{"formula": "CdCaI4", "sg": "No. 10", "case": "free-standing 2D crystal, layer count 1", "xc": "PBE+D3", "reciprocal of the direction-averaged inverse hole effective mass [m0]": 0.833}
{"formula": "CuAgCl2(11-20)", "sg": "No. 156", "case": "t_film = 7.9 Å", "xc": "HSE06", "CBM depth below vacuum [eV]": 3.67}
{"formula": "Ta2O5(1 0 0)", "sg": "No. 59", "case": "t_film = 5.8 Å", "xc": "HSE06@PBE", "CBM depth below vacuum [eV]": 3.07, "observed": "Ta2O5 (phase not stated): electron affinity 3.3 eV"}
{"formula": "ordered In0.75Ga0.25S", "sg": "No. 6", "xc": "PBE+D3(BJ)", "E_f [eV/atom]": -0.62}
{"formula": "GaIn2AsSb2(0 1 0)", "sg": "No. 44", "case": "t_film = 19.9 Å", "xc": "r2SCAN+rVV10", "CBM depth below vacuum [eV]": 4.55}
{"formula": "GeSe2", "sg": "No. 164", "case": "neutral oxygen interstitial, supercell size: 27 atoms", "xc": "r2SCAN+rVV10", "density of states N(E) averaged over approximately EF ± 0.4 eV [states/eV per atom]": 0.198}
{"formula": "NiCoFe(0 1 0)", "sg": "No. 44", "case": "t_film = 8.8 Å", "xc": "PBE", "magnetic moment per atom [μ_B/atom]": 1.72}
{"formula": "NiCu4", "sg": "C2/m", "xc": "PBE", "density of states N(E) averaged over approximately EF ± 0.2 eV [states/eV per atom]": 0.475}
{"formula": "hcp Cu(0001)", "case": "t_film = 8.4 Å", "xc": "r²SCAN", "remark": "doubtful: it includes the strain energy of another functional's geometry", "surface energy [J m-2]": 1.52, "observed": "Cu (Fm-3m): mean surface energy 1.78 J/m²"}
{"formula": "O'3-NiNaO2(1 0 0)", "case": "t_film = 10.0 Å", "xc": "PBEsol", "⟨dNN⟩ [Å]": 1.970, "film thickness (nucleus to nucleus) [Å]": 9.460, "smallest interatomic separation [Å]": 1.829}
{"formula": "Cu5PtCo(0 1 0)", "sg": "No. 8", "case": "t_film = 5.2 Å", "xc": "PET-OMat-S (machine-learned potential)", "surface energy [J m-2]": 1.74}
{"formula": "Rb2O(10-11)", "sg": "No. 166", "case": "t_film = 18.2 Å", "xc": "r²SCAN", "CBM depth below vacuum [eV]": 1.13}
{"formula": "ZnCdMgO3(0 1 0)", "sg": "No. 8", "case": "t_film = 10.0 Å", "xc": "HSE06@PBE", "calculated band gap [eV]": 2.85}
{"formula": "beta-BiAsO4(0 0 1)", "case": "t_film = 5.8 Å", "xc": "LAK", "CBM depth below vacuum [eV]": 4.25}
{"formula": "δ-HfN", "case": "neutral interstitial nitrogen, in the nitrogen-rich limit, using a cell of 32 atoms", "xc": "SevenNet-0 (machine-learned potential)", "formation energy E_f [eV]": 1.52}
{"formula": "ordered LiTa0.5Nb0.5S3", "sg": "No. 146", "xc": "optB88-vdW", "E_f [eV/atom]": -1.20}